Computed values

formula & space group & system & functional & remark & result \\
\hline
RuNi4Al5 & C2/m & - & r2SCAN & - & shortest interatomic distance 2.455 Å \\
InGa2Al4N7 & R3m & neutral Ga vacancy (site 1 of 2), 42-atom cell & TASK & - & total magnetic moment per cell 3 μ_B; largest single-site spin moment (m_max) 0.561 μ_B \\
NbW3Se5Te3 & P3m1 & - & v2-sregTM & - & electronic density of states near the Fermi level (within about 0.4 eV) 0.260 states/eV per atom \\
silver cadmium aluminum telluride AgCdAlTe3 & Cm, monoclinic & (010) surface plane, film 8.9 angstroms in thickness & HISS+SOC & doubtful: it includes the strain energy of another functional's geometry & surface energy per unit area 0.26 J m⁻² \\